Computed values

(F + N)/Si(111) at coverages θ_F = 2/3 and θ_N = 1/3 by VASP (PBE) -> surface grafting energy -0.116 eV per site, IP 5.92 eV, E_vac − E_CBM 5.35 eV